Simulation summary

## TiBi2 (101) surface in I4/mcm, no. 140, 8.9-Å-thick slab
r2SCAN meta-GGA results
computed VBM–CBM gap: 0.0 eV

## TiPdAl (10-10) surface in P6_3/mmc, no. 194, 7.7-Å-thick slab
r2SCAN+SOC results
computed VBM–CBM gap: 0.0 eV

## Ga3AlAs3Sb in R3m, (11-20) surface, 6.1 Å film
HSEsol results
computed VBM–CBM gap: 0.7 eV

## Zr3Pd2In (110) surface in P4/mmm, no. 123, 8.9-Å-thick slab
DFT (PBEsol) results
computed VBM–CBM gap: 0.0 eV

## LaSc5Zn4 (101) surface in P4/mmm, no. 123, 6.5-Å-thick slab
HSE06 hybrid DFT results
computed VBM–CBM gap: 0.0 eV

## MgCdPbHgSe4 in I-4, no. 82
GW (G0W0@PBE) results
computed VBM–CBM gap: 1.8 eV

## TaV2W3 (101) surface in P4/mmm, no. 123, 11.8-Å-thick slab
r2SCAN meta-GGA results
computed VBM–CBM gap: 0.0 eV

## ZrTi2Ni9 (0001) surface in R-3m, no. 166, 18.7-Å-thick slab
HSE06 hybrid DFT results
computed VBM–CBM gap: 0.0 eV

## Cs4MgAsP in R3m, no. 160
DFT (PBEsol) results
computed VBM–CBM gap: 0.5 eV

## SrInClBr2 (010) surface in P2_1/m, no. 11, 11.8-Å-thick slab
HSE06 hybrid DFT results
computed VBM–CBM gap: 4.2 eV

## AuBi (110) surface in Fm-3m, no. 225, 18.6-Å-thick slab
HISS+SOC results
computed VBM–CBM gap: 0.0 eV

## SrPtZn (11-20) surface in P-6m2, no. 187, 8.6-Å-thick slab
HSE12s+SOC results
computed VBM–CBM gap: 0.0 eV